{"formula": "Ba1 Br8 Cd1 Pb2", "sg": "P2/m", "xc": "r2SCAN+rVV10", "field gradient Vzz (Ba) [×10²¹ V/m²]": 6.21, "field gradient's asymmetry (Ba)": 0.62, "quadrupole coupling size (Ba) [MHz]": 35.4, "highest NQR line (Ba) [MHz]": 18.8, "field gradient Vzz (Pb) [×10²¹ V/m²]": 4.14, "field gradient's asymmetry (Pb)": 0.85}
{"formula": "Ba4 Na1 O12 Re3", "sg": "Im-3m", "xc": "DFT (r2SCAN)", "electrons per atom (filled shells, Ba 5p)": 5.9, "band centre from the valence band top (filled shells, Ba 5p) [eV]": -12.82, "electrons per atom (filled shells, Re 5d)": 4.4, "band centre from the valence band top (filled shells, Re 5d) [eV]": -4.74, "electrons per atom (filled shells, O 2p)": 5.0, "band centre from the valence band top (filled shells, O 2p) [eV]": -4.65}